DFT results

ZnAs2 (space group I4122) was studied in TASK, where its theoretical band gap equals 1.2 eV. Experimentally, ZnAs2 (P21/c) has a band gap of 0.92 eV.

SnZnSe$_{2}$ (space group P6$_{3}$mc) was studied in rVV10, where its theoretical band gap equals 0.3 eV.

Within MS1, MnPb$_{2}$ (space group I4/mcm) is found to have a theoretical band gap of 0.0 eV.

Pb$_{3}$Se$_{4}$ (space group C2/m) (on the lattice of Sn3Se4) was studied in HSE, where its theoretical band gap equals 0.0 eV.